DFT results

Within rev-vdW-DF2, the band of the O-H stretch of weakly hydrogen-bonded OH bonded to Si (the lower in wavenumber of 2 such; one mode per cell) at the reacting site before the step Hf-O-H* + AlMe3 → Hf-O-AlMe2* + CH4 (earlier: HfCl4 binds at O-H and loses Cl as HCl, then H2O replaces the grafted group's Cl with OH, releasing HCl (three times)) on hydroxylated (101) face of α-cristobalite SiO2 with 4.9 OH nm⁻² present as single silanols (A_cell = 1.6 nm²) (remark: such values missed their lab check in r2SCAN+rVV10) is found to have a harm. freq. of 3530 cm^-1.
The band of the C-C stretch of CH3 bonded to C (mixed with the rock of CH3 bonded to C; the highest in wavenumber of 3 such; one mode per cell) at the reacting site after the step Si-H* + Hf(NEtMe)4 → Si-Hf(NEtMe)3* + HNEtMe on (2×1)-reconstructed Si(100) surface with each dimer atom capped by a single H (A_cell = 1.2 nm²) was studied in r²SCAN+rVV10 (remark: the product may have lower forms), where its harm. freq. equals 1073 cm^-1.